compound  symmetry  case  method  remark  result
monoclinic ZrO2  P21/c  C_i, net magnetization 1 μB (q = +1), 0 μB (q = 0)  HISS  one charge is never the lowest (negative U); the host also self-traps holes; such barriers missed their lab check, and real ones can be far lower  Marcus capture barrier (hole capture at charge 0) 1.30 eV
monoclinic HfO2  -  (V_Hf + V_O) complex, at the O site with 3 Hf neighbors (average distance 2.08 Å), spin moment 0 μB in the -2 charge state and 1 μB in the -3 charge state, with the -3 charge state in a metastable structure  r2SCAN meta-GGA  the host also self-traps holes; from an extrapolated curve; such barriers missed their lab check, and real ones can be far lower  Marcus capture barrier (hole capture at charge -3) 1.88 eV
4H-SiC  P63mc  (V_Si + O_i) complex, at the h site of Si, total magnetic moment 1 μ_B for q = +1 and 0 μ_B for q = 0  HISS  the same atoms are lower as another defect; the spin is unsure; may be a broken-symmetry spin state; the carrier changes its orbital on the way; such barriers missed their lab check, and real ones can be far lower  Marcus capture barrier (electron capture at charge +1) 0.68 eV; Marcus capture barrier (hole capture at charge 0) 0.01 eV
C  Fd-3m  N on C's site next to a vacancy of C, net spin 2 μB at charge -1 and 1 μB at charge -2  HSE06 hybrid DFT  such barriers missed their lab check, and real ones can be far lower  Marcus capture barrier (electron capture at charge -1) 0.19 eV
C-type Y2O3  -  O_i, spin state with total moment 0 μB for defect charge 0 and 1 μB for defect charge -1, metastable form of the defect at charge 0  HISS  a lower electronic state was found; one charge is never the lowest (negative U); one vibration describes it poorly; from an extrapolated curve; such barriers missed their lab check, and real ones can be far lower  Marcus capture barrier (electron capture at charge 0) 0.04 eV
zinc-blende GaAs  F-43m  (C_As + V_As) complex, net magnetization 0 μB (q = +2), 1 μB (q = +1)  HISS  one charge is never the lowest (negative U); other motions may carry the capture; such barriers missed their lab check, and real ones can be far lower  Marcus capture barrier (electron capture at charge +2) 0.19 eV
beta-Ga2O3  -  Au_Ga, on Ga bonded to 6 O at 2.00 Å on average, magnetization 1 μB per cell at charge -1 and 0 μB per cell at charge -2  DD-r2SCAN  it has rearranged away from the named sites; one vibration describes it poorly; the host also self-traps holes; such barriers missed their lab check, and real ones can be far lower  Marcus capture barrier (hole capture at charge -2) 0.82 eV
wurtzite ZnO  P63mc  Re_Zn, net magnetization 1 μB (q = +4), 2 μB (q = +3)  HISS  an unsure charge correction; such barriers missed their lab check, and real ones can be far lower  Marcus capture barrier (electron capture at charge +4) 0.94 eV; classical capture barrier from the configuration-coordinate curves (hole capture at charge +3) 0.15 eV; Marcus capture barrier (hole capture at charge +3) 0.15 eV